Si(001)-(2×1):Cl with rebonded SB steps, reaction SiH2(g) + Cl* → SiH2Cl* (insertion in a surface bond) at a surface Si atom that is rebonded to a step, A = 4.73 nm² per surface cell
functional: transition-state theory on HSE06-D3(BJ)//r2SCAN+rVV10 with a ωB97M-V cluster correction
remark: not checked against measurements; a higher saddle may lie on the way; a structure isn't fully relaxed
log10(rate/s⁻¹) per free site from the gas at 1 Torr, 400 °C: 4.8
log10(rate/s⁻¹) per free site from the gas at 1 Torr, 600 °C: 4.1
log10(rate/s⁻¹) per free site from the gas at 1 Torr, 800 °C: 3.8
log10(rate/s⁻¹) per free site from the gas at 1 Torr, 1000 °C: 3.6

silanol-terminated SiO2(101) in the α-cristobalite structure, αOH = 4.9 OH/nm² (single silanols only), reaction Mo(CO)6 → Mo(CO)5* + CO (neutral ligand's displacement), A = 1.63 nm² per surface cell
functional: transition-state theory on ωB97M-V//r2SCAN+rVV10
remark: not checked against measurements
log10(rate/s⁻¹) per free site from the gas at 1 Torr, 100 °C: -9.9
log10(rate/s⁻¹) per free site from the gas at 1 Torr, 200 °C: -7.6
log10(rate/s⁻¹) per free site from the gas at 1 Torr, 300 °C: -6.1
log10(rate/s⁻¹) per free site from the gas at 1 Torr, 400 °C: -5.0
base-10 logarithm of the rate constant (s⁻¹) at 100 °C, with the adsorbed state as the initial state: -4.9
base-10 logarithm of the rate constant (s⁻¹) at 200 °C, with the adsorbed state as the initial state: -1.1

H-covered Si(001)-2×1, reaction GaCl3(g) + H* → GaCl2* + HCl(g) (exchange with a surface group; the two bonds swap partners) at a surface Ge atom next to Si, 2.36 nm² cell
functional: transition-state theory on r2SCAN+rVV10
remark: not checked against measurements
log10(rate/s⁻¹) per free site from the gas at 1 Torr, 400 °C: -0.8
log10(rate/s⁻¹) per free site from the gas at 1 Torr, 600 °C: 0.0
log10(rate/s⁻¹) per free site from the gas at 1 Torr, 800 °C: 0.5
log10(rate/s⁻¹) per free site from the gas at 1 Torr, 1000 °C: 0.9
base-10 logarithm of the rate constant (s⁻¹) at 400 °C, with the adsorbed state as the initial state: 5.4
base-10 logarithm of the rate constant (s⁻¹) at 600 °C, with the adsorbed state as the initial state: 7.2

H-saturated Ge(100)-(2×1) dimer surface, one H per dimer atom, reaction Ge-H* + InMe3 → Ge-InMe2* + CH4 (ligand exchange on a hydrogen-ended surface), A = 1.28 nm² per surface cell
functional: transition-state theory on r2SCAN+rVV10
remark: not checked against measurements
log10(rate/s⁻¹) per free site from the gas at 1 Torr, 100 °C: -4.2
log10(rate/s⁻¹) per free site from the gas at 1 Torr, 200 °C: -3.3
log10(rate/s⁻¹) per free site from the gas at 1 Torr, 300 °C: -2.7
log10(rate/s⁻¹) per free site from the gas at 1 Torr, 400 °C: -2.2
base-10 logarithm of the rate constant (s⁻¹) at 100 °C, with the adsorbed state as the initial state: 1.4
base-10 logarithm of the rate constant (s⁻¹) at 200 °C, with the adsorbed state as the initial state: 3.8

(000-1)-oriented 4H-SiC with an otherwise H-saturated surface, reaction H(g) + SiH2Cl* → SiH2* + HCl(g) (abstraction by a radical) at a surface C atom, H on an adjacent C atom, 0.98 nm² surface cell
functional: transition-state theory on r2SCAN+rVV10
remark: this method missed its lab check on barriers
log10(r/s⁻¹) per free site from the gas at 1 Torr and 1100 °C: 3.9
log10(r/s⁻¹) per free site from the gas at 1 Torr and 1350 °C: 4.2
log10(r/s⁻¹) per free site from the gas at 1 Torr and 1600 °C: 4.4

β-Si3N4(0001) with a NH2 coverage of 6.0 nm⁻² and a NH coverage of 6.0 nm⁻², etch step (*N)2(*NH)SiF + HCOOH(g) → (*N)2SiF(OCHO)···*NH2 (HCOOH adding across the Si-N back bond (to *NH)), surface area of 1.50 nm² per cell
functional: transition-state theory on HSE06-D3(BJ)//r2SCAN+rVV10
remark: r2SCAN+rVV10 missed its lab check on barriers; a lower path may exist
log10(rate/s⁻¹) per free site, from the gas at 1 Torr and 25 °C: -8.9
log10(rate/s⁻¹) per free site, from the gas at 1 Torr and 250 °C: -5.0
log10(rate/s⁻¹) per free site, from the gas at 1 Torr and 600 °C: -2.8
base-10 logarithm of the forward rate constant in s⁻¹ at 25 °C, with the adsorbed state as the initial state: -8.2
base-10 logarithm of the forward rate constant in s⁻¹ at 250 °C, with the adsorbed state as the initial state: 0.3
base-10 logarithm of the forward rate constant in s⁻¹ at 600 °C, with the adsorbed state as the initial state: 4.7

H-covered GaN(000-1), reaction In(CH3)3(g) + H* → In(CH3)2* + CH4(g) (exchange with a surface group; the molecule's C atom bonds to the surface group's H atom, and the rest of the molecule stays on the surface) at a surface N atom, H on three top atoms in four, 1.05 nm² cell
functional: transition-state theory on ωB97M-V//r2SCAN+rVV10
remark: not checked against measurements
log10(rate/s⁻¹) per free site from the gas at 1 Torr, 700 °C: 1.8
log10(rate/s⁻¹) per free site from the gas at 1 Torr, 900 °C: 1.6
log10(rate/s⁻¹) per free site from the gas at 1 Torr, 1100 °C: 1.5
base-10 logarithm of the rate constant (s⁻¹) at 700 °C, with the adsorbed state as the initial state: 6.3
base-10 logarithm of the rate constant (s⁻¹) at 900 °C, with the adsorbed state as the initial state: 7.6
base-10 logarithm of the rate constant (s⁻¹) at 1100 °C, with the adsorbed state as the initial state: 8.6

(0001) surface of fluorinated α-Al2O3, 10.2 F atoms/nm², ligand transfer F* + SiHCl(CH3)2 → Cl* + SiHF(CH3)2, which hands Cl to a top Al atom (originally bonded to 2 O and 2 F), surface area of 1.37 nm² per cell
functional: transition-state theory on HSE06-D3(BJ)//r2SCAN+rVV10
remark: r2SCAN+rVV10 missed its lab check on barriers; the starting site has a lower form
log10(rate/s⁻¹) per free site, from the gas at 1 Torr and 150 °C: 3.1
log10(rate/s⁻¹) per free site, from the gas at 1 Torr and 250 °C: 2.6
log10(rate/s⁻¹) per free site, from the gas at 1 Torr and 350 °C: 2.3
base-10 logarithm of the forward rate constant in s⁻¹ at 150 °C, with the adsorbed state as the initial state: 6.7
base-10 logarithm of the forward rate constant in s⁻¹ at 250 °C, with the adsorbed state as the initial state: 7.7
base-10 logarithm of the forward rate constant in s⁻¹ at 350 °C, with the adsorbed state as the initial state: 8.5

GaAs(100)-(2×2), ending in As dimers with one H each, etch step *AsH + HCl(g) → Cl (on 2 Ga) + *AsH-H (HCl splitting its H-Cl bond), surface area of 1.28 nm² per cell
functional: transition-state theory on RPBE//r2SCAN+rVV10
remark: not checked against measurements
log10(rate/s⁻¹) per free site, from the gas at 1 Torr and 25 °C: -12.5
log10(rate/s⁻¹) per free site, from the gas at 1 Torr and 250 °C: -5.8
log10(rate/s⁻¹) per free site, from the gas at 1 Torr and 600 °C: -2.1

AlN(10-10) passivated with one NH2 group per top-layer Al and one H atom per top-layer N, reaction N-AlMe(OiPr)* + N → N-AlMe(OCMe2)* + NH (hydrogen abstraction by a radical; following N-H* + AlMe2(OiPr) → N-AlMe(OiPr)* + CH4; the grafted Al is bonded to one N and one NH2 of the surface), in-plane supercell area of 0.93 nm²
functional: transition-state theory on r2SCAN+rVV10
remark: not checked against measurements
log10(r/s⁻¹) per free site from the gas at 1 Torr and 100 °C: 3.7
log10(r/s⁻¹) per free site from the gas at 1 Torr and 200 °C: 4.1
log10(r/s⁻¹) per free site from the gas at 1 Torr and 300 °C: 4.3
log10(r/s⁻¹) per free site from the gas at 1 Torr and 400 °C: 4.5
log_10 k(100 °C) for barrier crossing by the adsorbed reactant (k in s⁻¹): 9.8

H-precovered Si(001)-(2×1), reaction site excepted, with one Ga atom in the subsurface directly under the site, reaction Si2H6(g) → SiH3* + SiH3* (dissociative adsorption) at the two atoms of one dimer (bare Si and bare Si), A = 2.36 nm² per surface cell
functional: transition-state theory on RPBE//r2SCAN+rVV10
remark: r2SCAN+rVV10 missed its lab check on barriers
log10(rate/s⁻¹) per free site from the gas at 1 Torr, 400 °C: -3.5
log10(rate/s⁻¹) per free site from the gas at 1 Torr, 600 °C: -2.2
log10(rate/s⁻¹) per free site from the gas at 1 Torr, 800 °C: -1.3
log10(rate/s⁻¹) per free site from the gas at 1 Torr, 1000 °C: -0.6

F-terminated wurtzite ZnO(10-10) with 11.9 F/nm², ligand transfer F* + SiHCl(CH3)2 → Cl* + SiHF(CH3)2, which hands Cl to a top Zn atom (originally bonded to 4 F and 1 O), surface area of 1.34 nm² per cell
functional: transition-state theory on RPBE//r2SCAN+rVV10
remark: r2SCAN+rVV10 missed its lab check on barriers; a lower path may exist; the surface is metastable, as it has a lower form
log10(rate/s⁻¹) per free site, from the gas at 1 Torr and 150 °C: -13.2
log10(rate/s⁻¹) per free site, from the gas at 1 Torr and 250 °C: -10.5
log10(rate/s⁻¹) per free site, from the gas at 1 Torr and 350 °C: -8.7

Ge(001)-(2×1):H surface, apart from the reacting sites, reaction GeH4(g) → GeH3* + H* (dissociative adsorption; GeH3 goes to the Ge atom and H to the Sn atom) at the two atoms of one dimer (bare Ge and bare Sn), A = 2.56 nm² per surface cell
functional: transition-state theory on RPBE//r2SCAN+rVV10
remark: r2SCAN+rVV10 missed its lab check on barriers
log10(rate/s⁻¹) per free site from the gas at 1 Torr, 300 °C: -6.9
log10(rate/s⁻¹) per free site from the gas at 1 Torr, 400 °C: -5.4
log10(rate/s⁻¹) per free site from the gas at 1 Torr, 500 °C: -4.3

bare IrO2(110), etch step CH3F(g) → CH3 (on 1 O) + F (on 1 Ir) (CH3F breaking its C-F bond), 1.20 nm² cell
functional: transition-state theory on RPBE//r2SCAN+rVV10
remark: not checked against measurements; a lower path may exist; a structure isn't fully relaxed
log10(rate/s⁻¹) per free site, from the gas at 1 Torr and 250 °C: -7.7
log10(rate/s⁻¹) per free site, from the gas at 1 Torr and 600 °C: -3.4
base-10 logarithm of the forward rate constant in s⁻¹ at 25 °C, with the adsorbed state as the initial state: -7.3
base-10 logarithm of the forward rate constant in s⁻¹ at 250 °C, with the adsorbed state as the initial state: 1.4

clean m-WO3(001), ligand transfer O* + SF4 → O-SF3* + F*, which hands F to a top W atom (originally bonded to 5 O), surface area of 1.08 nm² per cell
functional: transition-state theory on r2SCAN+rVV10
remark: not checked against measurements; a higher saddle may lie on the way; a lower path may exist
log10(rate/s⁻¹) per free site, from the gas at 1 Torr and 150 °C: -3.9
log10(rate/s⁻¹) per free site, from the gas at 1 Torr and 250 °C: -3.1
log10(rate/s⁻¹) per free site, from the gas at 1 Torr and 350 °C: -2.5
base-10 logarithm of the forward rate constant in s⁻¹ at 150 °C, with the adsorbed state as the initial state: -3.2
base-10 logarithm of the forward rate constant in s⁻¹ at 250 °C, with the adsorbed state as the initial state: -0.3
base-10 logarithm of the forward rate constant in s⁻¹ at 350 °C, with the adsorbed state as the initial state: 1.7